DFT results

one-shot HSE06 on r²SCAN+rVV10 orbitals and geometries gives a free-standing (101) film of 8 cation layers cut from polar orthorhombic (Pca21) HfO2 (polar axis c, in-plane lattice relaxed, with areas as cut, with 1 × (OH⁻ added on the positive face and H⁺ added on the negative face) per 36 Å² cell) (remark: not checked against measurements) a surface energy (mean of both faces, relative to the crystal and free H2O at 0 K) of 1.17 J/m2, an energy relative to the bulk monoclinic (P21/c) phase and free H2O at 0 K of 404.5 meV per cation and an energy of the crystal that it was cut from relative to the bulk monoclinic (P21/c) phase of 71.9 meV per cation.
r²SCAN+rVV10 predicts that a free-standing (112) film of 7 cation layers cut from tetragonal (P42/nmc) ZrO2 (indexed on a 3.6 × 3.6 × 5.2 Å cell, bare) (remark: not checked against measurements) has a surface energy (mean of both faces) of 1.90 J/m2, an energy relative to the bulk monoclinic (P21/c) phase of 686.1 meV per cation, an energy of the crystal that it was cut from relative to the bulk monoclinic (P21/c) phase of 60.9 meV per cation and a magnitude of the difference between its faces' vacuum levels of 0.00 eV.
PBEsol on r²SCAN+rVV10 geometries predicts that a freestanding (112)-oriented tetragonal Hf0.5Zr0.5O2 (P42/nmc) thin film with a thickness of 8 cation layers (indexed on a 3.6 × 3.6 × 5.2 Å cell, Hf and Zr in alternate planes, with 2 H2O taken up on each face per 37 Å² cell) (remark: the same calculation in r2SCAN+rVV10 missed its lab check; it may have no barrier to the lower form; only metastable) has a surface energy (mean of both faces, relative to the crystal and free H2O at 0 K) of 0.12 J/m2.